Simulation summary

Sc₅Ni₄Ge₆ (Immm)
functional: r²SCAN
bulk modulus B0: 121 GPa

ScNbN2 (R-3m)
functional: r²SCAN
G: 162 GPa
elastic modulus: 405 GPa

ordered Ga₀.₈₇₅Al₀.₁₂₅Sb (F4̄3m)
functional: HSE06 with spin-orbit coupling where it matters, averaged at 300 K, over all directions
avg. mh* at the HSE06 level: 0.29 m₀

Ac₄GeTe₃ (Cmmm)
functional: PBEsol
bulk modulus B0: 56 GPa

ZnInGaO₄ (indium gallium zinc oxide) (R3m), Alᵢ
functional: the study of a defect in DD-RSH-CAM (with r2SCAN's lattice and size correction)
DD-RSH-CAM energy separation between the deepest defect level and the nearer of the VBM and CBM: 0.38 eV

La₂MgTiO₆ (lanthanum magnesium titanate) (P2₁/c)
functional: r²SCAN
G: 91 GPa
elastic modulus: 229 GPa

AgCr5S8 (P21/m)
functional: r²SCAN
mass density: 4.06 g/cm3
energy relative to competing phases: 22 meV per atom
atomisation energy per atom: 4.07 eV atom⁻¹

KNaGdNbO₅ (P4/nmm)
functional: r²SCAN
bulk modulus B0: 86 GPa

TiOF (titanium(III) oxyfluoride) (P4/mmm)
functional: r²SCAN
average volume per atom: 10.7 A^3/atom

CaGa₂I₆ (R3)
functional: r2SCAN+rVV10
elongation of the equilibrium morphology: 1

Ni2GaS3 (Pnma), (001) surface
functional: r²SCAN
surface energy γ: 0.61 J m-2

potassium nitrate phase II
functional: r2SCAN+rVV10
magnetic moment per atom: 0.00 Bohr magnetons per atom